Computed values

formula, system, method, remark, polar displacement of the cations relative to the anions in the film's middle (in-plane magnitude) [Å], polar displacement of the cations relative to the anions in the film's middle (out-of-plane magnitude) [Å]
"slab model of the antipolar orthorhombic Pbca Hf0.5Zr0.5O2 (010) surface (free-standing, 6 cation layers)", "layered order with alternate Hf and Zr planes, 10.0 × 5.2 × 5.1 Å reference cell for indices, -3% biaxial lattice strain, no surface passivation", r²SCAN+rVV10, not checked against measurements, 0.020, 0.007
a free-standing (001) film of 6 cation layers cut from tetragonal (P42/nmc) HfO2, "indexed on a 3.6 × 3.6 × 5.2 Å cell, with 2 × (O replaced by 2 F) on each face per 25 Å² cell", r²SCAN+rVV10, not checked against measurements; it may have no barrier to the lower form; only metastable, 0.022, 0.000
isolated slab with 3 metal-atom layers built from bulk P21/c ZrO2 in the (110) orientation, zero adsorbate coverage, r²SCAN+rVV10, not checked against measurements, 0.064, 0.090